Formula & Case & Method & Remark & ¹¹⁵In C_Q [MHz] \\
\hline
a-InGaZnO$_{4}$ & In atom (bonded to 6 O; 3.89 Å from the defect) at an O vacancy holding two H (charge 0; as two H on metals; the missing O was bonded to 1 In and 2 Ga; nearest metals Ga at 2.0 Å, Ga at 2.0 Å, In at 2.4 Å, Zn at 2.9 Å and Zn at 3.0 Å) & HSE06 on r²SCAN geometries & such values missed their lab check, which had only other elements; a learned potential made the glass & -151 \\